Simulation summary

wurtzite AlN, Ge_Al-Vac_N, charge -3, spin 1/2, about Cs symmetry, nucleus: N with 4 Al at 1.80 to 2.14 Å, 3.0 Å from the atom with the most spin; r²SCAN on HSE06 geometries; quadrupole coupling eQVzz/h of ¹⁴N -0.49 MHz; net spin on the atom (in its Voronoi cell) 0.022 electrons